First-principles data

Ti6PdAu (Pm-3), Cu substituting for Pd, 1 in 4 | HSE06 | density of states within about 0.4 eV of the Fermi level 0.759 states/eV per atom
Hf₃TiBi₂P₂ (P3m1), O incorporated on the P sublattice (O(P)) (next to 3 Hf and 3 Ti), dopant: O, 12.5% | PBEsol | density of states within about 0.4 eV of the Fermi level 0.394 states/eV per atom
Zr2Fe2In (P4/mbm), W substituting for Zr, 1 in 12 | PBEsol | density of states within about 0.4 eV of the Fermi level 0.953 states/eV per atom | spin polarisation near the Fermi level -21.03 % | net spin moment of the cell 15.03 μB | largest spin moment on one atom 1.596 μB
LaNiAs₂ (P4/nmm) | r2SCAN | lattice constant a 4.014 Å | lattice constant c 10.16 Å | density 7.051 g/cm³ | mean distance to the nearest neighbour 2.680 Å | shortest distance between two atoms 2.363 Å
HfPt₄S₂Se₈ (Cm) | r2SCAN+D3(BJ) | lattice constant a 13.23 Å | lattice constant b 3.670 Å | lattice constant c 13.78 Å | density 8.229 g/cm³ | mean distance to the nearest neighbour 2.482 Å | β of the conventional cell 93.56 °
ZrTi₃Se₈, 2D sheet | LDA (remark: doubtful: the k-points may have missed a band edge, or a crossing of bands) | calculated gap between filled and empty levels 0.096 eV
TaPt₅ (Cmmm) | r2SCAN | energy of formation -0.57 eV/atom
BaAl₂S₂Se₂ (Cccm), As incorporated on the Se sublattice (As(Se)), dopant: As, 25% | PBEsol | net spin moment of the cell 1 μB | largest spin moment on one atom 0.368 μB